Simulation summary

- YWSi(001) surface [P4/nmm]: r²SCAN work function 2.9 eV
- Ti<sub>2</sub>W(11-20) surface [P-3m1]: r²SCAN work function 4.5 eV
- Mg<sub>8</sub>InBi<sub>6</sub>(11-23) surface [R-3]: r2SCAN+rVV10 work function 4.0 eV
- CuGe<sub>2</sub>P<sub>3</sub>(010) surface [Cc]: r²SCAN work function 4.9 eV
- Ta<sub>3</sub>Be<sub>2</sub>Si(230) surface [Pnma]: r²SCAN work function 4.8 eV
- ScPb<sub>2</sub>(11-21) surface [P6<sub>2</sub>22]: r²SCAN work function 3.7 eV
- MnCo2As [Fm-3m], (100) surface: r²SCAN work function 4.9 eV
- Ca<sub>2</sub>Pd<sub>6</sub>B(111) surface [Fm-3m]: GGA-PBEsol work function 4.0 eV
- TbFeB4 [Pbam], (211) surface: r²SCAN work function 3.9 eV
- Ta2BC [Cmcm], (010) surface: r²SCAN work function 4.4 eV
- ScHf<sub>2</sub>Ge<sub>3</sub>(001) surface [Pnma]: r²SCAN work function 3.9 eV
- TiFeOs2Al2 [P-3m1], (11-20) surface: r²SCAN work function 4.7 eV